| Compound | System | Functional | Remark | Result |
|---|---|---|---|---|
| gaseous SiFClBr2⁺ | doublet, cation of: dibromochlorofluorosilane | ωB97X-D3(BJ) | - | unpaired spin population on chlorine from Hirshfeld analysis 0.00; Hirshfeld spin on each Br 0.50 |
| gaseous SiHClI2⁻ | doublet, anion of: chlorodiiodosilane | ωB97X-D3(BJ) | - | unpaired spin population on chlorine from Hirshfeld analysis 0.05; Hirshfeld spin on each I 0.24 |
| gaseous MoCpCl(CO)⁺ | doublet, cation of: carbonylchloro(cyclopentadienyl)molybdenum | ωB97X-D3(BJ) | a ground state's spin is unsure | unpaired spin population on chlorine from Hirshfeld analysis 0.02; spin population (Hirshfeld) of coordinated CO 0.00 |